Computed values

AlN (aluminum nitride) in P6<sub>3</sub>/mmc, started as NiAs type by revPBE (remark: doubtful: it includes the strain energy of another functional's geometry) -> total energy per atom referenced to the wurtzite (B4) structure 338.9 meV atom⁻¹